amorphous Al2O3 with 7.2 F per nm², ligand transfer F* + HCOOH → HCOO* + HF, which hands HCOO to a top Al atom (originally bonded to 2 O and 2 F), 1.11 nm² cell; r²SCAN+rVV10 (remark: one patch of a glass that a learned potential made; the ligand ends on another atom; the surface is metastable, as it has a lower form); O–Al interatomic distance in the final state for the intended bonding pair: 2.97 Å